compound, space group, case, functional, wire-grid extinction ratio at 193 nm [dB], wire-grid transmittance at 193 nm [%]
Al3Ti4Ta2NbO20, "Cm, monoclinic", -, "Meep, on r²SCAN with the gap of HSE06", 48.8, 28
NaBi2NbO6, "Pa-3, cubic", "gap: HSE06, wavelength: 193, period: 100, width: 30, height: 150", "Meep, on r²SCAN+U with the gap of HSE06", 43.7, 27
MnTi2O5, "Cmcm, orthorhombic", "gap: G0W0, wavelength: 193, period: 100, width: 30, height: 150", "Meep, on r²SCAN+U with the gap of VASP's G₀W₀@r²SCAN", 32.1, 30
ZnAs2Cl2, R-3m, "gap: own, wavelength: 193, period: 100, width: 30, height: 150", "Meep, on r²SCAN with the gap of VASP's rev-vdW-DF2", 23.5, 28